Simulation summary

Within optB88-vdW, Zr2HfSn2Se10 (P3m1) is found to have a calculated direct band gap of 1.010 eV.

Within AM05, Mg2WMoN4 (P-6m2) is found to have a calculated direct band gap of 1.565 eV.

Within HSE12, Zn3Cd5Se4Te4 (Cm) is found to have a calculated direct band gap of 1.346 eV and a median photon energy of the optical transitions of 5.730 eV.

C14H24Si2 (C2/m) (at 0.5 GPa) was studied in HSE06+D3, where its calculated direct band gap equals 5.727 eV and its hole effective mass (harmonic mean over directions) equals 2.675 m₀.